Calculated properties

Crystal, Symmetry, Theory, Shear modulus μ [GPa], Young's modulus E [GPa]
Ti3NbC, #12, DFT (r2SCAN), 60, 160
Sc4ZnS2, #63, DFT (r2SCAN), 46, 117